{"formula": "amorphous W48Zr38Al14", "xc": "r²SCAN", "remark": "a learned potential made the glass; this method failed its lab check", "κ_tot at 600 K [W/(m K)]": 9.92}